Computed values

1. α-zirconium (space group P6_3/mmc), strained +4.5% in shear between [11-20] and [0001]: r²SCAN D(E) averaged from about 0.2 eV below to about 0.2 eV above E_F 0.908 states/eV per atom, mean carrier speed at the Fermi energy 3.438 10⁵ m/s, polarization-averaged intraband plasma energy 4.025 eV, orientationally averaged ρλ figure of merit 13.92 10⁻¹⁶ Ω m², strain energy E_s 4.368 meV atom⁻¹, τ_shear 1.367 GPa
2. MoOBr2I2 (space group C2/m), under biaxial strain of -0.75% in the (001) plane: LDA D(E) averaged from about 0.2 eV below to about 0.2 eV above E_F 0.279 states/eV per atom, strain energy E_s 1.570 meV atom⁻¹, mean in-plane stress (negative in compression) -1.278 GPa
3. Ta (tantalum metal) (space group Im-3m): HSE12s D(E) averaged from about 0.2 eV below to about 0.2 eV above E_F 1.101 states/eV per atom, mean carrier speed at the Fermi energy 6.844 10⁵ m/s
4. LaZnAl (space group Ima2): rev-vdW-DF2 D(E) averaged from about 0.2 eV below to about 0.2 eV above E_F 0.484 states/eV per atom
5. Hf2RuCu (space group Fm-3m), -0.8% axial strain in the [110] direction: r²SCAN D(E) averaged from about 0.2 eV below to about 0.2 eV above E_F 0.670 states/eV per atom, mean carrier speed at the Fermi energy 3.881 10⁵ m/s, strain energy E_s 0.467 meV atom⁻¹, tension-positive uniaxial stress -1.132 GPa
6. YTiO (space group P4/nmm): rVV10 D(E) averaged from about 0.2 eV below to about 0.2 eV above E_F 0.960 states/eV per atom, shear modulus (VRH average) 68.23 GPa, modulus of elasticity (Hill average) 174.0 GPa, C11 195.8 GPa, C12 120.7 GPa, C13 74.87 GPa
7. CaScCu2Pb2 (space group P-3m1): r²SCAN D(E) averaged from about 0.2 eV below to about 0.2 eV above E_F 0.413 states/eV per atom
8. AlCu (space group P6/mmm), +2.4% axial strain in the [1-100] direction: LDA D(E) averaged from about 0.2 eV below to about 0.2 eV above E_F 0.292 states/eV per atom, tension-positive uniaxial stress 3.777 GPa
9. ScZrN2 (space group P4/mmm): HISS D(E) averaged from about 0.2 eV below to about 0.2 eV above E_F 0.175 states/eV per atom, mean carrier speed at the Fermi energy 10.92 10⁵ m/s
10. Y2Ir2In (space group Immm), -1.5% biaxial strain in the (100) plane: LDA D(E) averaged from about 0.2 eV below to about 0.2 eV above E_F 0.656 states/eV per atom, strain energy E_s 5.205 meV atom⁻¹, mean in-plane stress (negative in compression) -2.755 GPa
11. CaNiCu (space group Imma): HSE06 D(E) averaged from about 0.2 eV below to about 0.2 eV above E_F 0.248 states/eV per atom
12. MgAgZn (space group Imma): HSE06 D(E) averaged from about 0.2 eV below to about 0.2 eV above E_F 0.240 states/eV per atom